DFT results

Calculations on dissociation of adsorbed CH2OH into adsorbed HCHO and an adsorbed H atom on Si-terminated PtSi(011) (axes b < a < c) with rev-vdW-DF2 (remark: this method missed its lab check) yield a forward barrier Ea,fwd, referenced to the adsorbed reactant of 0.83 eV. Calculations on the reaction Mo(cyclo[CCHCHCHCH])(CH2CHCH2)(CO)2* → Mo(CH2CHCH2)(CO)2* + cyclo[CCHCHCHCH]* on Mo(110) with RPBE//rev-vdW-DF2 yield a forward barrier Ea,fwd, referenced to the adsorbed reactant of 0.38 eV. Calculations on dissociation of adsorbed SiClF3 into SiF3* and Cl* on Si-terminated Mo3Si(110) with r2SCAN+rVV10//rev-vdW-DF2 (remark: the same calculation in rev-vdW-DF2 missed its lab check) yield a forward barrier Ea,fwd, referenced to the adsorbed reactant of 0.36 eV and an apparent activation energy relative to the gas-phase reactant of 0.03 eV. With r2SCAN+rVV10//rev-vdW-DF2, we obtain for nitrogen loss from adsorbed HCN (HCN* → CH* + N*) on the Si/Ti-terminated C54-TiSi2(131) slab with bulk axes a < b < c (remark: the same calculation in rev-vdW-DF2 missed its lab check; the surface itself rearranges) a forward barrier Ea,fwd, referenced to the adsorbed reactant of 0.55 eV. With optB88-vdW//rev-vdW-DF2, we obtain for the decomposition of surface-bound COOH to surface-bound COH and oxygen adatom on W(110) (remark: the same calculation in rev-vdW-DF2 missed its lab check) a forward barrier Ea,fwd, referenced to the adsorbed reactant of 0.23 eV. Calculations on the decomposition of surface-bound HCN to surface-bound CH and nitrogen adatom on Ni(111) with optB88-vdW//rev-vdW-DF2 (remark: the same calculation in rev-vdW-DF2 missed its lab check) yield a forward barrier Ea,fwd, referenced to the adsorbed reactant of 1.23 eV and an apparent activation energy relative to the gas-phase reactant of -0.32 eV. With optB88-vdW//rev-vdW-DF2, we obtain for the elementary step Ti(HN(CH3)2)(NH)* → Ti(NH)* + HN(CH3)2* over N–Ti-terminated TiN(100) (remark: the same calculation in rev-vdW-DF2 missed its lab check) a forward barrier Ea,fwd, referenced to the adsorbed reactant of 0.94 eV. With RPBE//rev-vdW-DF2, we obtain for the decomposition of surface-bound HCOO to surface-bound CO2 and H on Rh(111) with 11.9 coadsorbed F atoms per nm² (1.01 nm² surface supercell) (remark: the barrier may be too high, as the path starts above the reactants' lowest state; the saddle is mainly another motion than the bond's breaking) a forward barrier Ea,fwd, referenced to the adsorbed reactant of 0.78 eV and a reverse Ea relative to isolated adsorbed products of 1.69 eV. With r2SCAN+rVV10//rev-vdW-DF2, we obtain for CH3C* → CH3* + C* on Ir(111) (remark: the same calculation in rev-vdW-DF2 missed its lab check) a forward barrier Ea,fwd, referenced to the adsorbed reactant of 1.77 eV. Calculations on decomposition of surface-bound Mo(CO) to Mo* and CO* on Si-terminated Mo5Si3 (110) with RPBE//rev-vdW-DF2 yield a forward barrier Ea,fwd, referenced to the adsorbed reactant of 1.33 eV. With r2SCAN+rVV10//rev-vdW-DF2, we obtain for CH3C(C)C* → CH3CC* + C* on Ru(0001) (remark: the same calculation in rev-vdW-DF2 missed its lab check) a forward barrier Ea,fwd, referenced to the adsorbed reactant of 0.82 eV. With rev-vdW-DF2, we obtain for the reaction SiH2Cl2* → SiH2Cl* + Cl* on Si-terminated NiSi2(111) (remark: this method missed its lab check) a forward barrier Ea,fwd, referenced to the adsorbed reactant of 0.58 eV and an apparent activation energy relative to the gas-phase reactant of 0.22 eV. Calculations on SiH2N(CH3)2* dissociation to N(CH3)2* and SiH2* on the Si termination of ZrSi2(021) (c < a < b setting) with rev-vdW-DF2 (remark: this method missed its lab check) yield a forward barrier Ea,fwd, referenced to the adsorbed reactant of 0.40 eV. Calculations on Al/Ni-terminated NiAl(110): AlH(N(CH3)3)* -> AlH* + N(CH3)3* with optB88-vdW//rev-vdW-DF2 (remark: the same calculation in rev-vdW-DF2 missed its lab check) yield a forward barrier Ea,fwd, referenced to the adsorbed reactant of 0.61 eV. Calculations on the reaction Mo((CH3)3CN)2N* → Mo((CH3)3CN)2* + N* on Mo/N-terminated β-Mo2N(001) with rev-vdW-DF2 (remark: this method missed its lab check; the program warned about an electronic state) yield a forward barrier Ea,fwd, referenced to the adsorbed reactant of 0.75 eV. Calculations on the reaction Rh(Me-amd)(CO)* → Rh(CO)* + Me-amd* on Si-terminated MnP-type RhSi(011) (axes b < a < c) (Me-amd: N,N'-dimethylacetamidinate) with r2SCAN+rVV10//rev-vdW-DF2 (remark: the same calculation in rev-vdW-DF2 missed its lab check) yield a forward barrier Ea,fwd, referenced to the adsorbed reactant of 0.42 eV. With rev-vdW-DF2, we obtain for the reaction PH2* → PH* + H* on Ni/Si-terminated NiSi(010) (axes b < a < c) (remark: this method missed its lab check) a forward barrier Ea,fwd, referenced to the adsorbed reactant of 0.17 eV. Calculations on chlorine loss from Al(CH3CH(CH2)CH3)2Cl* to give Al(CH3CH(CH2)CH3)2* and Cl* on aluminum-terminated θ-CuAl2(001) with r2SCAN+rVV10//rev-vdW-DF2 (remark: the same calculation in rev-vdW-DF2 missed its lab check) yield a forward barrier Ea,fwd, referenced to the adsorbed reactant of 0.47 eV and an apparent activation energy relative to the gas-phase reactant of -1.21 eV. Calculations on the decomposition of surface-bound CHCHCCHO to surface-bound CHCHCCO and hydrogen adatom on Cu(111) with rev-vdW-DF2 (remark: this method missed its lab check) yield a forward barrier Ea,fwd, referenced to the adsorbed reactant of 0.98 eV. Calculations on the reaction SiH2N(CH3)2* → N(CH3)2* + SiH2* on Si-terminated TiSi(210) (axes b < c < a) with rev-vdW-DF2 (remark: this method missed its lab check) yield a forward barrier Ea,fwd, referenced to the adsorbed reactant of 0.81 eV. Calculations on the reaction CN* → C* + N* on Ru/Si-terminated CsCl-type RuSi(110) with r2SCAN+rVV10//rev-vdW-DF2 (remark: the same calculation in rev-vdW-DF2 missed its lab check) yield a forward barrier Ea,fwd, referenced to the adsorbed reactant of 2.19 eV. Calculations on the decomposition of surface-bound CH3N(CH3)CHCN(CH3)CH3 to surface-bound CH3N(CH2)CHCN(CH3)CH3 and hydrogen adatom on Co(0001) with RPBE//rev-vdW-DF2 yield a forward barrier Ea,fwd, referenced to the adsorbed reactant of 1.08 eV. With optB88-vdW//rev-vdW-DF2, we obtain for the reaction cyclo[CH(SiH3)CHCHCHCH]* → cyclo[CH(SiH2)CHCHCHCH]* + H* on Ni-terminated δ-Ni2Si(100) (axes b < a < c) (remark: the same calculation in rev-vdW-DF2 missed its lab check; it probably has a faster way to split) a forward barrier Ea,fwd, referenced to the adsorbed reactant of 0.03 eV and an apparent activation energy relative to the gas-phase reactant of -2.83 eV. With rev-vdW-DF2, we obtain for the reaction (CH3)3CNH2* → (CH3)3CNH* + H* on Mo/Si-terminated tetragonal MoSi2(110) (remark: this method missed its lab check) a forward barrier Ea,fwd, referenced to the adsorbed reactant of 1.37 eV and an apparent activation energy relative to the gas-phase reactant of 0.00 eV.